Calculated properties

| formula | space group | case | theory | remark | highest phonon wavenumber at q = 0 (without LO–TO splitting) [cm-1] |
|---|---|---|---|---|---|
| SnPbSSe | R3m | at a pressure of 1 GPa | DFT (PBEsol) | without LO-TO splitting | 229 |
| Sc4Sb2AsTe | Cmmm | - | DFT (PBEsol) | without LO-TO splitting | 254 |
| NiLa2P2 | I4/mmm | biaxially strained by +3% in the (100) plane, cell otherwise fixed | DFT (PBEsol) | without LO-TO splitting | 394 |
| spinel In2CdO4 | Fd-3m | - | r2SCAN meta-GGA | without LO-TO splitting | 602 |
| alpha-Ta2C | P-3m1 | biaxially strained by -0.8% in the (11-20) plane | HSE06 hybrid DFT | without LO-TO splitting | 696 |
| YTiRuAg | P4mm | - | PET-MAD-S 1.6 (machine-learned potential) | without LO-TO splitting | 256 |
| Zn3Mg3S4Te2 | P3m1 | - | PET-OMat-S (machine-learned potential) | without LO-TO splitting | 380 |
| PdFr2H6 | Fm-3m | - | PET-MAD-S 1.6 (machine-learned potential) | without LO-TO splitting | 2061 |
| Cu2MgGeSe4 | I-42m | uniaxially strained by -3% along [001] | PET-OMat-S (machine-learned potential) | without LO-TO splitting | 277 |
| B2 ZnMn | Pm-3m | - | DFT (PBEsol) | without LO-TO splitting | 252 |
| Cs2PoBrCl5 | I4mm | biaxially strained by +3% in the (100) plane, cell otherwise fixed | DFT (PBEsol) | without LO-TO splitting | 269 |
| SnCdS2 | C2/m | biaxially strained by -2.4% in the (001) plane | CHGNet 0.3.0 (machine-learned potential) | without LO-TO splitting | 222 |
| PbLaSbO6 | P312 | - | DFT (PBEsol) | without LO-TO splitting | 643 |
| InSrO6I | P312 | - | GAM | without LO-TO splitting | 680 |
| GaAl2B2P5 | Cm | +4.5% strain along [010], no Poisson relaxation | PET-OMAD-S (machine-learned potential) | without LO-TO splitting | 674 |
| ordered Sr0.5Ca0.5GeSe2 | P2/m | biaxially strained by -1.2% in the (001) plane | r2SCAN meta-GGA | without LO-TO splitting | 210 |